Calculated properties

* tetragonal Ta2AgGa5 (P4/mmm), at the lattice parameters of Ta2AgAl5: r2SCAN+rVV10+SOC mean density of states in a window of roughly ±0.2 eV centred on EF 0.438 states/eV per atom
* tetragonal Sr2Ir2AlSi (P4mm), biaxially strained by -4.5% in the (001) plane: DFT-LDA mean density of states in a window of roughly ±0.2 eV centred on EF 0.700 states/eV per atom, elastic strain energy 55.40 meV atom⁻¹, ⟨σ∥⟩ (tension positive) -7.698 GPa
* tetragonal Ta3Mo2Rh (P4/mmm): HSE mean density of states in a window of roughly ±0.2 eV centred on EF 0.445 states/eV per atom
* cubic ZrZnGa (F-43m): GGA-PBEsol mean density of states in a window of roughly ±0.2 eV centred on EF 0.530 states/eV per atom, average Fermi velocity 4.868 10⁵ m/s, arithmetic mean of the Voigt and Reuss shear moduli 47.11 GPa, modulus of elasticity (Hill average) 123.1 GPa, elastic modulus C11 163.7 GPa, elastic modulus C12 77.11 GPa
* tetragonal CaScPt2Al (I-4m2): r²SCAN mean density of states in a window of roughly ±0.2 eV centred on EF 0.507 states/eV per atom, Drude plasma energy ħω_p averaged over directions 4.128 eV, in-plane Drude plasma frequency 4.125 eV, Drude plasma energy ħω_p along the c axis 4.134 eV, directionally averaged resistivity–mean free path product 16.03 10⁻¹⁶ Ω m², basal-plane ρλ 15.98 10⁻¹⁶ Ω m²
* YCuP2 (I-4m2): GGA-PBEsol mean density of states in a window of roughly ±0.2 eV centred on EF 0.266 states/eV per atom, average Fermi velocity 4.654 10⁵ m/s, arithmetic mean of the Voigt and Reuss shear moduli 66.84 GPa, modulus of elasticity (Hill average) 166.8 GPa, elastic modulus C11 195.4 GPa, elastic modulus C12 86.64 GPa
* orthorhombic Sr2IrCuN2 (Pmmm): WC mean density of states in a window of roughly ±0.2 eV centred on EF 0.285 states/eV per atom
* TiCuGeSi (P4/nmm): MS-B86bl mean density of states in a window of roughly ±0.2 eV centred on EF 0.492 states/eV per atom
* trigonal Ta4Nb5 (P-3m1): r²SCAN mean density of states in a window of roughly ±0.2 eV centred on EF 1.353 states/eV per atom
* Ba2Zn4AlGaGe2 (Amm2): AM05 mean density of states in a window of roughly ±0.2 eV centred on EF 0.360 states/eV per atom
* B19 WIr (Pmma), +0.8% biaxial strain in the (001) plane: GGA-PBEsol mean density of states in a window of roughly ±0.2 eV centred on EF 0.604 states/eV per atom, average Fermi velocity 5.894 10⁵ m/s, elastic strain energy 4.189 meV atom⁻¹, ⟨σ∥⟩ (tension positive) 5.888 GPa
* CuZn6 (Fm-3m): AM05 mean density of states in a window of roughly ±0.2 eV centred on EF 0.308 states/eV per atom
* cubic Ba2SrNa (F-43m): HISS+SOC mean density of states in a window of roughly ±0.2 eV centred on EF 1.209 states/eV per atom
* rhombohedral BaPdCuAl (R3m): r²SCAN mean density of states in a window of roughly ±0.2 eV centred on EF 0.554 states/eV per atom, average Fermi velocity 5.318 10⁵ m/s, Drude plasma energy ħω_p averaged over directions 4.758 eV, in-plane Drude plasma frequency 5.608 eV, Drude plasma energy ħω_p along the c axis 2.242 eV, directionally averaged resistivity–mean free path product 15.40 10⁻¹⁶ Ω m²
* tetragonal Ta2CO (P4/mmm), at the lattice parameters of Zr2CO: r2SCAN+SOC mean density of states in a window of roughly ±0.2 eV centred on EF 0.543 states/eV per atom
* rhombohedral Sr2PtRh3 (R-3m): r²SCAN mean density of states in a window of roughly ±0.2 eV centred on EF 0.815 states/eV per atom, Drude plasma energy ħω_p averaged over directions 4.407 eV, in-plane Drude plasma frequency 4.424 eV, Drude plasma energy ħω_p along the c axis 4.374 eV, directionally averaged resistivity–mean free path product 12.85 10⁻¹⁶ Ω m², basal-plane ρλ 12.80 10⁻¹⁶ Ω m²
* hexagonal ZnSi3 (P-6m2): r²SCAN mean density of states in a window of roughly ±0.2 eV centred on EF 0.353 states/eV per atom, average Fermi velocity 12.00 10⁵ m/s, Drude plasma energy ħω_p averaged over directions 12.31 eV, in-plane Drude plasma frequency 12.90 eV, Drude plasma energy ħω_p along the c axis 11.04 eV, directionally averaged resistivity–mean free path product 5.100 10⁻¹⁶ Ω m²
* orthorhombic MoGeSi (Cmmm): r2SCAN+SOC mean density of states in a window of roughly ±0.2 eV centred on EF 0.090 states/eV per atom
* cubic Nb3CrC4 (Pm-3m): DFT-LDA mean density of states in a window of roughly ±0.2 eV centred on EF 0.454 states/eV per atom, spin polarisation of the electronic states near the Fermi level 19.13 %, max. atomic spin moment ms 1.712 Bohr magnetons
* cubic TaAlCu4 (F-43m): GGA-PBEsol mean density of states in a window of roughly ±0.2 eV centred on EF 0.882 states/eV per atom
* monoclinic ordered Sn0.4Ge0.6 (C2/m): GGA-PBEsol mean density of states in a window of roughly ±0.2 eV centred on EF 0.052 states/eV per atom
* tetragonal CaLaRu2Sn2 (P4mm): HSE mean density of states in a window of roughly ±0.2 eV centred on EF 0.436 states/eV per atom, arithmetic mean of the Voigt and Reuss shear moduli 37.80 GPa, modulus of elasticity (Hill average) 96.23 GPa, elastic modulus C11 156.0 GPa, elastic modulus C12 58.59 GPa, elastic modulus C13 32.14 GPa
* Sc3CoIn2 (P4/mmm): WC mean density of states in a window of roughly ±0.2 eV centred on EF 0.512 states/eV per atom, spin polarisation of the electronic states near the Fermi level -3.66 %, max. atomic spin moment ms 0.853 Bohr magnetons
* hexagonal ordered Mg0.5Cd1.5Pd (P6/mmm), at the lattice parameters of MgPd2Zn3: r2SCAN+SOC mean density of states in a window of roughly ±0.2 eV centred on EF 0.315 states/eV per atom